DFT results

gas-phase reaction GaH2(OEt) → GaH2(OH) + C2H4 / PBE0-D3(BJ) / magnitude of the transition state's imaginary frequency 1783 cm-1 / C-H distance in the transition state (breaking bond) 1.458 Å / O-C distance in the transition state (breaking bond) 1.803 Å / O-H distance in the transition state (forming bond) 1.204 Å
Σ77 (8-23)[11-2] symmetric tilt grain boundary in diamond-cubic Si / r2SCAN (remark: not checked against measurements) / work of separation to the crystal's plain, relaxed faces 2.33 J/m² / work of cleaving the perfect crystal on the boundary's planes 3.12 J/m²
the aqueous cleavage of the Si-N bond of Si(NH2)3-NHSi(NH2)3 (a cluster model of silicon nitride) by OH⁻, 3 further explicit waters, etchant at 1 mol/L, associative path / B3LYP-D4/C-PCM (remark: this method missed its lab check; ωB97M-V's Si-N barriers are far below those from measured etch rates) / Gibbs energy rise at 25 °C (between the two points that set ωB97M-V's barrier) 79.6 kJ/mol
Cu3Ba2P4 (Ibam, #72), r²SCAN meta-GGA geometry, axes labelled b, a, c from longest to shortest / PBEsol + Boltzmann transport with a constant mean free path (remark: not checked against measurements) / transverse orbital magnetoresistance Δρ/ρ (averaged over three axes, with field times mean free path at 100 T nm) 1.2 % / transverse orbital magnetoresistance Δρ/ρ (averaged over three axes, with field times mean free path at 1000 T nm) 28 % / longitudinal orbital magnetoresistance Δρ/ρ (averaged over three axes, with field times mean free path at 100 T nm) 0.38 % / longitudinal orbital magnetoresistance Δρ/ρ (averaged over three axes, with field times mean free path at 1000 T nm) 10 %
Ru(cymene)(chd) adsorbed on Ru(10-11), chd: 1,3-cyclohexadiene, cymene: p-cymene / r2SCAN+rVV10//rev-vdW-DF2 (remark: the same calculation in rev-vdW-DF2 missed its lab check on binding energies) / harmonic free energy of adsorption at 10 Pa (200 °C) -1.13 eV / harmonic free energy of adsorption at 10 Pa (300 °C) -0.83 eV / harmonic free energy of adsorption at 10 Pa (400 °C) -0.53 eV
interstitial F in amorphous In-Ga-Zn oxide (In:Ga:Zn = 1:1:2), Fermi level at the conduction band minimum, against ½F2 / DD-PBE0 (remark: a learned potential made the glass; not checked against measurements) / standard deviation over sites of the formation energy (charge -1) 0.35 eV
wurtzite Al0.67Sc0.33N:Ge with 12.5% cation-site substitution and 4.17% of cation sites vacant for charge compensation, zero external stress, random alloy modelled by one Al24Sc16Ge6N48 SQS, no domain walls / LDA (remark: the same calculation in r2SCAN+rVV10 missed its lab check) / piezoelectric constant d33 22.1 pm/V / piezoelectric constant d31 -7.4 pm/V / piezoelectric constant d15 -3.2 pm/V / piezoelectric constant d33,f of a clamped film (along c) 13.23 pm/V
an isolated pair of neutral C and Bi atoms, lowest electronic state found, relative to the separate atoms / scalar-relativistic LDA (remark: not checked against measurements) / interaction energy (0.5 Å apart) 825.0 eV / interaction energy (0.6 Å apart) 466.8 eV / interaction energy (0.7 Å apart) 273.9 eV
monoclinic (P21/c) ZrO2 with Ca on 6.25% of the cation sites and W on 6.25% of the cation sites, stress-free, one quasi-random Zr28Ca2W2O64 cell / LDA (remark: not checked against measurements) / computed band gap (counting any defect levels) 2.56 eV
amorphous mixed oxide of indium, gallium and zinc in the atomic proportions 2:1:1, O atom (bonded to 2 In and 1 Ga; to 3 In and 1 Ga without the defect; 2.47 Å from the defect) at an O vacancy holding one H (charge +1; as H on metal; the missing O was bonded to 2 In and 1 Ga; nearest metals In at 2.1 Å, In at 2.4 Å, Zn at 2.6 Å, Ga at 2.7 Å and Zn at 3.1 Å) / r2SCAN (remark: such values missed their lab check; a learned potential made the glass) / quadrupole coupling C_Q of ¹⁷O -4.35 MHz / field-gradient asymmetry η 0.73
β-Si3N4, Y dopant on a Si site, -1 charge state, 1 × 10²⁰ defects per cm³, excluding phonon scattering by free carriers / PBEsol (partly with r2SCAN force constants) + T-matrix and Boltzmann transport (remark: the same calculation in r2SCAN missed its lab check on dopants that give free carriers; the defect's scattering is probably a little low; this method makes the pure crystal's conductivity far too high) / mean phonon-defect scattering rate from the force-constant change alone (2 THz) 5.1 ns⁻¹ / mean phonon-defect scattering rate from the force-constant change alone (3 THz) 58 ns⁻¹ / mean phonon-defect scattering rate from the force-constant change alone (4 THz) 220 ns⁻¹ / mean phonon-defect scattering rate from the force-constant change alone (6 THz) 230 ns⁻¹ / mean phonon-defect scattering rate from the force-constant change alone (8 THz) 190 ns⁻¹ / mean phonon-defect scattering rate from the force-constant change alone (12 THz) 120 ns⁻¹
gas-phase dissociation Ti(MeCp)F3 → Ti(MeCp)F2 + F / ωB97M-V//ωB97X-D3(BJ) (remark: not checked against measurements) / bond dissociation energy at 0 K 5.21 eV
α-PbO2-type TiO2 co-doped with 1 Sc on Ti sites and 1 F on O sites in 16 formula units, most favorable arrangement found, P1 symmetry, no external stress / r2SCAN+rVV10 (remark: not checked against measurements; the α-PbO2-type cell's phonons weren't tested) / mean bond length of Ti 1.939 Å / effective coordination number of Ti 5.5 / mean bond length of Sc 2.058 Å / effective coordination number of Sc 5.9
TaSi2 (P6222), B on Si's site / PBEsol (remark: not checked against measurements) / formation energy relative to that of B's most stable site (extreme Ta-rich limit, where a native defect costs no energy) 0.00 eV / formation energy relative to that of B's most stable site (extreme Si-rich limit, where a native defect costs no energy) 0.74 eV / formation energy relative to that of B's most stable site (chemical potentials midway between their two extremes) 0.00 eV
the gas-phase dissociation GaBr3(thf) → GaBr3 + THF, thf: tetrahydrofuran / ωB97M-V//ωB97X-D3(BJ) (remark: not checked against measurements) / bond dissociation energy at 0 K 1.16 eV
bare tungsten(110), reaction BuCN → C5H8N* + H* (by C-H scission; BuCN = pentanenitrile), A = 1.13 nm² per cell / r2SCAN+rVV10 / C-H distance at the transition state (a bond that the reaction breaks) 1.59 Å / lower bound on the transition state's imaginary frequency 976 cm-1 / zero-point correction to the transition-state energy (relative to the separated reactants) -0.21 eV
electron-impact polar dissociation of Ga(CF3) gas to CF3⁻ + Ga⁺ / r2SCAN-D4//ωB97X-D3(BJ) (remark: not checked against measurements) / thermochemical threshold energy at 0 K 7.24 eV
B2 PdCu (Pm-3m), (001) top surface, current in that plane and perpendicular to [100], single crystal with fully diffuse surfaces / r2SCAN + a Boltzmann size-effect model (remark: not checked against measurements; its bulk resistivity comes from a calculation that missed its lab check) / thin-film resistivity at 295 K (5 nm thick) 20.1 μΩ cm / thin-film resistivity at 295 K (10 nm thick) 12.4 μΩ cm / thin-film resistivity at 295 K (20 nm thick) 8.08 μΩ cm
free-standing (110) film of 10 cation layers cut from zinc blende (F-43m) AlN, pristine surface, indexed using lattice parameters 4.4, 4.4 and 4.4 Å / r2SCAN+rVV10 (remark: not checked against measurements; the k-mesh can miss a band edge) / electron affinity (from the bulk band edge, mean of both faces) 2.54 eV
Cl interstitial in 2:3:1 (In:Ga:Zn) amorphous In-Ga-Zn oxide, site where it relaxes to chloride at q = -1, with Cl–In bonds of 2.47 and 2.67 Å, Fermi level at the CBM, referenced to ½Cl2 / HISS (remark: a learned potential made the glass; not checked against measurements; one site in one model) / formation energy (charge -1) -0.85 eV
gas-phase reaction SiH3Cl → SiH3 + Cl / a collision-limit estimate on CCSD(T)//PBE0-D3(BJ) (remark: not checked against measurements) / log10 of an upper bound on the high-pressure rate constant in s⁻¹ (200 °C) -32.6 / log10 of an upper bound on the high-pressure rate constant in s⁻¹ (300 °C) -24.0 / log10 of an upper bound on the high-pressure rate constant in s⁻¹ (400 °C) -17.9
elementary step TiBr3* + * → TiBr2* + Br* on Al3Ti(110) with Al termination / r2SCAN+rVV10//rev-vdW-DF2 (remark: the same calculation in rev-vdW-DF2 missed its lab check; may include the slab's own magnetism; the program warned about an electronic state; no saddle was found on the path) / energy of the proposed path's top above the adsorbed reactant 0.26 eV
OAc⁻ formation via Pt atom loss upon electron attachment to gas-phase Pt(OAc) / B2GP-PLYP-D3(BJ)//ωB97X-D3(BJ) (remark: not checked against measurements; a ground state's spin is unsure) / thermochemical threshold energy at 0 K -0.24 eV
bare molybdenum(110), tetrakis(tert-butoxo)hafnium adsorbed, A = 1.54 nm² per cell / transition-state theory on rev-vdW-DF2//r2SCAN+rVV10 (remark: this method missed its lab check on desorption) / Arrhenius activation energy of molecular desorption (250 °C) 2.67 eV / log10 of the rate constant of molecular desorption in s⁻¹ (150 °C) -8.0 / log10 of the rate constant of molecular desorption in s⁻¹ (250 °C) -1.8 / log10 of the rate constant of molecular desorption in s⁻¹ (350 °C) 2.3 / log10 of the rate constant of molecular desorption in s⁻¹ (450 °C) 5.2